Computed values

[HSEsol] Ti4AgZn, slab model of the (110) surface, about 8 Å thick, with Au for the outermost Ag: near-Fermi-level density of states (DOS, window half-width ≈ 0.2 eV) = 0.422 states/eV per atom, spin polarization near the Fermi level = 24.81 %, largest atomic spin magnetic moment = 1.131 μ_B
[MS-B86bl] Ca2PdAu, (110) film, about 10 Å thick, with Sc for the outermost Ca: near-Fermi-level density of states (DOS, window half-width ≈ 0.2 eV) = 0.770 states/eV per atom
[DFT-r2SCAN] bismuth oxysulphide(001) slab [Pnnm], 5.7 Å film: ionization potential = 5.01 eV
[rev-vdW-DF2] Cd4Zn4S3Se5 [P3m1], Ag-for-Cd substitution (site 2 of 4), 25% Ag: calculated gap between the highest occupied and lowest unoccupied levels = 0.000 eV
[DFT-r2SCAN] YCoC [P42/mmc], B substituting for C, 1 in 8: near-Fermi-level density of states (DOS, window half-width ≈ 0.4 eV) = 0.430 states/eV per atom, spin polarization near the Fermi level = -16.45 %, total magnetic moment per cell = 9.276 μ_B, largest atomic spin magnetic moment = 1.348 μ_B
[DFT-PBEsol] Ag4Al3, (100) film, about 11 Å thick ({211} on the underlying cubic axes), with Li for the outermost Ag: ⟨dNN⟩ = 2.684 Å, thickness between the outermost atoms = 10.08 Å, separation between a replacement atom and the closest atom in the rest of the thin film = 2.673 Å
[HSEsol] MgYAl4, slab model of the (100) surface, about 9 Å thick ({11-20} on the underlying hexagonal axes), with Zn for the outermost Mg: calculated band gap = 0.00 eV
[DFT-r2SCAN] BeZnTe2 [Pmc2_1]: calculated minimum direct band gap = 2.333 eV